crystal & space group & case & functional & remark & result \\
\hline
SnNi2SeS2 & C2/m & - & PBEsol & - & bulk elastic modulus 69 GPa \\
ordered SnS$_{0.2}$Te$_{0.8}$ & R$\bar{3}$m, #166 & - & PET-MAD-S 1.6 (machine-learned potential) & - & V/N 31 Å³/atom \\
TiNb2Mo6 & P-1 & (001) surface, 15.1 Å film & r2SCAN+SOC & doubtful: it includes the strain energy of another functional's geometry & surface energy per unit area 3.0 J/m2 \\
Ru$_{2}$CoNi$_{3}$Al$_{6}$ & P3m1, #156 & point defect $\mathrm{V_{Ni}}^{×}$ (site 1 of 3), supercell of 36 atoms & rev-vdW-DF2 & - & DOS near E$_{F}$ (about ±0.4 eV) 0.447 states/eV per atom \\
CrPd4 & I4/m & (001) surface, 7.7 Å film & MS1 & not the ground state & magnetic moment per atom 0.7 μB per atom \\
TaSn$_{2}$PtSe$_{8}$ & P3m1, #156 & point defect $\mathrm{P_{Se}}$ (site 5 of 8), 1 out of 32 & r2SCAN+rVV10 & - & substitutional energy 0.9 eV \\
InGaS$_{2}$Se & Cmc2$_{1}$, #36 & - & SCAN+rVV10 & doubtful: it includes the strain energy of another functional's geometry & heat of formation -0.7 eV atom⁻¹ \\
ordered Ge$_{0.625}$Si$_{0.375}$ & Amm2, #38 & point defect $\mathrm{Si_{Ge}}^{×}$ (site 3 of 4), supercell of 48 atoms & HSE06 & - & theoretical maximum bandgap in the neighbourhood of the Fermi energy 0.865 eV; theoretical ε(lowest unoccupied) − ε(highest occupied) 0.865 eV \\
Ga5Al3P8 & Cm & neutral Ga vacancy (site 1 of 5), 32-atom cell & HSE06 & doubtful: the moment doesn't fit the electron count, so bands are partly filled on this k-mesh & theoretical maximum bandgap in the neighbourhood of the Fermi energy 1.100 eV; theoretical ε(lowest unoccupied) − ε(highest occupied) 0.000 eV; net μ$_{spin}$ per cell 1.5 Bohr magnetons; largest local spin magnetic moment μ$_{spin}$ 0.311 Bohr magnetons \\
Ta$_{4}$CoP & P4/mcc, #124 & - & HSEsol & - & DOS near E$_{F}$ (about ±0.4 eV) 0.433 states/eV per atom \\
Pt$_{3}$Cu$_{7}$ & P$\bar{1}$, #2 & point defect $\mathrm{V_{Cu}}^{×}$ (site 1 of 4), supercell of 30 atoms & r2SCAN & - & mean outward displacement of first-shell atoms from the defect site -0.022 Å; maximum host-atom displacement 0.064 Å \\
RhCu$_{3}$Ga$_{3}$ & P6$_{3}$/m, #176 & - & PET-MAD-S 1.6 (machine-learned potential) & - & modulus of rigidity (Hill average) 44.08 GPa; Hill-averaged Young's modulus 118.2 GPa; elastic stiffness constant C$_{11}$ 161.8 GPa; elastic stiffness constant C$_{12}$ 98.15 GPa; elastic stiffness constant C$_{13}$ 96.16 GPa; elastic stiffness constant C$_{33}$ 222.3 GPa \\
Pt$_{3}$Pd$_{2}$Ga & C2/m, #12 & (010) facet, 12.5 Å thick film & PET-MAD-S 1.6 (machine-learned potential) & - & surface energy per unit area 1.8 J/m2 \\
BaZn & Pm-3m & (110) surface, 22.6 Å film & PET-OMat-S (machine-learned potential) & - & surface energy per unit area 0.3 J/m2 \\
Y$_{2}$NiIn & P4/mmm, #123 & (110) facet, 9.6 Å thick film & MACE-MPA-0 (machine-learned potential) & - & surface energy per unit area 0.9 J/m2 \\
Hf5Ga2Sb & Fmmm & As substituting for Sb, 1 in 4 & PBEsol & - & substitutional energy -0.5 eV \\
PdAu$_{2}$Al$_{6}$ & Immm, #71 & - & PET-OMat-S (machine-learned potential) & - & heat of formation -0.5 eV atom⁻¹ \\
MgCd$_{2}$Se$_{2}$Te & P3m1, #156 & (11$\bar{2}$0) facet, 8.7 Å thick film & HSE06 & - & surface energy per unit area 0.3 J/m2 \\
SrCa2Mg2Ga2 & R-3m & (11-20) surface, 4.8 Å film & BEEF-vdW & - & DOS near E$_{F}$ (about ±0.2 eV) 0.831 states/eV per atom \\
Ba2Ag4SnGe3 & P-4m2 & neutral Ba vacancy, 30-atom cell, from the pure elements & r2SCAN & - & energy of formation 3.9 eV \\
Cs$_{2}$TeCl$_{4}$I$_{2}$ & I4/mmm, #139 & point defect $\mathrm{V_{Cl}}^{×}$, supercell of 36 atoms & LDA & - & net μ$_{spin}$ per cell 1 Bohr magnetons; largest local spin magnetic moment μ$_{spin}$ 0.543 Bohr magnetons \\
MoRu$_{2}$ & - & (0001)-oriented film, ca. 13 Å thick, outermost ruthenium exchanged for iron & PBEsol+SOC & - & work function Φ 4.5 eV \\
Heusler YCu$_{2}$In & Fm$\bar{3}$m, #225 & (110) facet, 4.6 Å thick film & HSE06 & doubtful & DOS near E$_{F}$ (about ±0.2 eV) 0.418 states/eV per atom \\
Ga$_{2}$B$_{5}$N$_{6}$As & Cm, #8 & point defect $\mathrm{Cd_{Ga}}$ (3-fold site), 1 out of 6 & LDA & doubtful: it includes the strain energy of another functional's geometry & substitutional energy 2.7 eV \\